{"compound": "Ca2BeSi2O7", "space_group": "P-421m", "method": "revTPSS", "net magnetic moment μ [μB/atom]": 0.00}
{"compound": "TiCaGe2O6", "space_group": "P2_1/c, no. 14", "method": "r²SCAN", "net magnetic moment μ [μB/atom]": 0.00}
{"compound": "GaIrO4", "space_group": "Cmmm", "method": "r²SCAN", "net magnetic moment μ [μB/atom]": 0.00}
{"compound": "MnK3O3", "space_group": "P2_1/c, no. 14", "method": "r²SCAN", "net magnetic moment μ [μB/atom]": 0.00}
{"compound": "SrV2As2O8F2", "space_group": "P1, no. 1", "method": "r²SCAN+U", "net magnetic moment μ [μB/atom]": 0.00}
{"compound": "Ir6HfY5", "space_group": "Cmmm, no. 65", "method": "r²SCAN", "net magnetic moment μ [μB/atom]": 0.00}
{"compound": "ZnCu2SiSe2S2", "space_group": "C2, no. 5", "method": "r²SCAN", "net magnetic moment μ [μB/atom]": 0.00}
{"compound": "BiCaO3", "space_group": "P2_1/c, no. 14", "method": "r²SCAN+rVV10", "net magnetic moment μ [μB/atom]": 0.00}
{"compound": "AgMgAlTe3", "space_group": "Cm", "method": "r²SCAN+rVV10", "net magnetic moment μ [μB/atom]": 0.00}
{"compound": "tetragonal yttrium pyrogermanate", "method": "HSEsol", "net magnetic moment μ [μB/atom]": 0.00}
{"compound": "In2Ga4O9", "space_group": "C2/m", "method": "r²SCAN", "net magnetic moment μ [μB/atom]": 0.00}
{"compound": "SbTeSe", "space_group": "C2/m, no. 12", "method": "r²SCAN+rVV10", "net magnetic moment μ [μB/atom]": 0.00}
{"compound": "In4YLi3", "space_group": "R-3m, no. 166", "method": "r²SCAN", "net magnetic moment μ [μB/atom]": 0.00}
{"compound": "La2SrTe4", "space_group": "I-42d, no. 122", "method": "HSE", "net magnetic moment μ [μB/atom]": 0.00}
{"compound": "Al2Ru3Sc", "space_group": "P-3m1, no. 164", "method": "GGA-PBEsol", "net magnetic moment μ [μB/atom]": 0.00}
{"compound": "Al2NiSc", "space_group": "Cmcm, no. 63", "method": "r²SCAN", "net magnetic moment μ [μB/atom]": 0.00}